Computed values

[r2SCAN] Al₃MoTi₂Sc₂ (F222) (remark: doubtful: it includes the strain energy of another functional's geometry): Sc₄MoAl₃–Ti₄MoAl₃ mixing energy (I4/mmm endmembers as reference) = 16.42 meV atom⁻¹